First-principles data

orthorhombic ZnSrO₂ (001) (Pnma, orthorhombic), thickness t = 5.6 Å by vdW-DF-C09 (remark: doubtful: it includes the strain energy of another functional's geometry) => surface energy per unit area 1.35 J/m²
orthorhombic PbSnGe₂ (100) (Pmn2₁, orthorhombic), thickness t = 8.8 Å by LDA => calculated VBM–CBM gap 0.00 eV
orthorhombic PtRuMn₂P₂ (100) (Pmn2₁, orthorhombic), thickness t = 3.6 Å by r2SCAN => total magnetic moment per atom 1.36 Bohr magnetons per atom
monoclinic Al₃YN₄ (C2/m, monoclinic) by PBEsol (remark: doubtful: it includes the strain energy of another functional's geometry) => formation enthalpy -1.32 eV per atom
monoclinic Ga₅N₂As₃ (Cm, monoclinic), neutral helium interstitial (Heᵢ), relative to the pure elements, supercell of 30 atoms by PBEsol+D3(BJ) (remark: doubtful: it includes the strain energy of another functional's geometry) => E_f 0.98 eV
orthorhombic Sb₂Se₃ (Pnma, orthorhombic), 2D sheet, 2-layer stack by PBE+D3(BJ) => EA 4.20 eV; vs observed: Sb2Se3 (Pnma): electron affinity 4.15 eV
MgHgZn2S4 (P3m1), Sb substituting for S (next to 3 Hg and 1 Zn), 1 in 16 by PBE (remark: doubtful: the moment doesn't fit the electron count, so bands are partly filled on this k-mesh) => cell spin magnetic moment 0.558 μ_B, largest atomic spin magnetic moment 0.106 μ_B
monoclinic SnGeS₄ (P2/m, monoclinic) by LDA (remark: doubtful: it includes the strain energy of another functional's geometry) => formation enthalpy -0.42 eV per atom
monoclinic InCu₂LaO₄ (010) (C2/m, monoclinic), thickness t = 5.5 Å by r2SCAN => IP 3.96 eV
NbWS2Se2 (Pmm2) by PBE+D3(BJ) (remark: doubtful) => density of states N(E) averaged over approximately E_F ± 0.4 eV 0.445 states/eV per atom
monoclinic AlSe (C2/m, monoclinic), 2D sheet, 3-layer stack by LDA => cleavage energy 0.17 J/m²
orthorhombic SnGeSi₆O₁₆ (Immm, orthorhombic) by PBE => reciprocal of the direction-averaged inverse hole effective mass 1.391 m₀